Simulation summary

r2SCAN meta-GGA run on Na2Cu4Te3 (P-3m1) finished: density = 5.65 g/cm³, cohesive energy = 2.97 eV/atom, states at Fermi level = 0.01 per eV per atom
r2SCAN+rVV10 run on PbGeTe3 (R-3) finished: density = 6.76 g/cm³, energy above competing phases = 39 meV/atom, cohesive energy = 3.11 eV/atom, states at Fermi level = 0.44 per eV per atom
HSEsol run on Cs2Sn2O3 (Pnma) finished: calculated band gap = 3.4 eV
r2SCAN meta-GGA run on LiHg (Fm-3m) finished: density = 8.36 g/cm³, cohesive energy = 1.22 eV/atom, states at Fermi level = 0.30 per eV per atom
r2SCAN meta-GGA run on YBCS (Immm) finished: formation energy = -1.1 eV per atom
r2SCAN+rVV10 run on Co2O3 (C2/m) finished: formation energy = -1.3 eV per atom
DD-r2SCANH run on NaH2BCO5 (P-1) finished: excess of the least direct gap over the band gap by DD-r2SCANH = 0.28 eV
r2SCAN meta-GGA run on Zr2Co2PbTe (I-42d) finished: calculated least direct gap = 1.11 eV